In experiments on Bi2Se3 (R-3m), the formation enthalpy is -140.2 kJ/mol. Within PBE+D4, orthorhombic Bi2Se3 (space group Pnma) (remark: doubtful: it includes the strain energy of another functional's geometry) is found to have a formation energy per atom of -0.36 eV/atom. In the lab, MoS2 (P63/mmc) shows a formation enthalpy of -276.1 kJ/mol (single crystal, 298 K). Within DFT (LDA), rhombohedral molybdenum(IV) sulfide (remark: doubtful: it includes the strain energy of another functional's geometry) is found to have a formation energy per atom of -1.11 eV/atom. Within MACE-MPA-0 (machine-learned potential), tetragonal SrCaTi2O6 (space group I-42m, No. 121) is found to have a formation energy per atom of -3.28 eV/atom. monoclinic SnGeTe2 (space group Cm, No. 8) was studied in DFT (LDA) (remark: doubtful: it includes the strain energy of another functional's geometry), where its formation energy per atom equals -0.19 eV/atom. Within DFT-r2SCAN, monoclinic TaNbP2 (space group Cm, No. 8) is found to have a formation energy per atom of -1.06 eV/atom. Within vdW-DF-cx, tetragonal BaSrSi4 (space group I-4m2, No. 119) (remark: doubtful: it includes the strain energy of another functional's geometry) is found to have a formation energy per atom of -0.50 eV/atom. Within DFT (LDA), tetragonal Zr2Fe (remark: doubtful: it includes the strain energy of another functional's geometry) is found to have a formation energy per atom of -0.22 eV/atom. TaNb5CN2 (space group Cm) was studied in DFT-PBEsol (remark: doubtful: it includes the strain energy of another functional's geometry), where its formation energy per atom equals -1.02 eV/atom. Within PBE+D3(BJ), monoclinic NiSePS2 (space group C2, No. 5) is found to have a formation energy per atom of -0.26 eV/atom. Within DFT-r2SCAN, orthorhombic In2GaSb3 (space group Imm2, No. 44) is found to have a formation energy per atom of -0.23 eV/atom. Within DFT-r2SCAN, rhombohedral AuGaPAs (space group R3m, No. 160) (remark: doubtful: it includes the strain energy of another functional's geometry) is found to have a formation energy per atom of -0.08 eV/atom. trigonal lithium gallium disulfide (LiGaS2) (space group P3m1, No. 156) was studied in DFT-r2SCAN (remark: doubtful: it includes the strain energy of another functional's geometry), where its formation energy per atom equals -1.06 eV/atom. Within MACE-MPA-0 (machine-learned potential), InGa2Al2As2P3 (space group Cm) is found to have a formation energy per atom of -0.43 eV/atom. Within DFT-PBE, orthorhombic Mg6SiSnGe (space group Imm2, No. 44) (remark: doubtful: it includes the strain energy of another functional's geometry) is found to have a formation energy per atom of -0.19 eV/atom. orthorhombic WMo (space group Cmmm, No. 65) was studied in DFT (LDA), where its formation energy per atom equals 0.00 eV/atom. Within DFT-PBEsol, rhombohedral Fe3Ni2 (space group R-3m, No. 166) (remark: doubtful: it includes the strain energy of another functional's geometry) is found to have a formation energy per atom of 0.09 eV/atom. cubic Sr3CdF8 (space group Pm-3m, No. 221) was studied in PET-MAD-S 1.6 (machine-learned potential), where its formation energy per atom equals -3.82 eV/atom. orthorhombic Cd2HgSSe2 (space group Imm2, No. 44) was studied in DFT-PBEsol, where its formation energy per atom equals -0.46 eV/atom. Within PBEsol+D3, monoclinic Ge3Sn3N8 (space group Pm, No. 6) is found to have a formation energy per atom of -0.03 eV/atom. An ultrathin sheet of monoclinic bismuth(III) bromide (BiBr3) (space group C2/m, No. 12) (1 layer) was studied in PBEsol+D3(BJ) (remark: doubtful: it includes the strain energy of another functional's geometry), where its formation energy per atom equals -0.92 eV/atom. trigonal W4Se5Te3 (space group P3m1, No. 156) was studied in PBE+D3(BJ), where its formation energy per atom equals -0.36 eV/atom. Within SCAN, monoclinic ZnCdBi4O12 (space group Pm, No. 6) (remark: doubtful: it includes the strain energy of another functional's geometry) is found to have a formation energy per atom of -0.85 eV/atom. Within PET-MAD-S 1.6 (machine-learned potential), orthorhombic LiAg3Pd2H4 (space group Amm2, No. 38) is found to have a formation energy per atom of -0.05 eV/atom. Within DFT-PBE, tetragonal TiTaRu2 (space group P4/mmm, No. 123) is found to have a formation energy per atom of -0.54 eV/atom.